1. Zr2Rh2Zn [Immm]: DFT-r2SCAN principal component of the electric field gradient at the zinc site 9.28 ×10²¹ V/m², η of the EFG at Zn 0.72, magnitude of the Zn quadrupole coupling constant 27.4 MHz, frequency of the uppermost Zn NQR line 7.57 MHz
2. Sc₂RhAl₈ [P4/mmm]: DFT-r2SCAN interband contribution to ε2 at 3 eV 16, interband contribution to ε2 at 5 eV 11
3. Ca₂Ag₇Zn [P4̄m2]: DFT-r2SCAN visible transmittance T_vis at a film thickness of 10 nm 43 %, hyperbolic bandwidth 0.00 eV, mean imaginary dielectric constant ε₂ due to interband transitions at wavelengths of 800 to 2500 nm 31
4. KNaThF6 [P-3]: DFT-HSE06 calculated bandgap energy 9.3 eV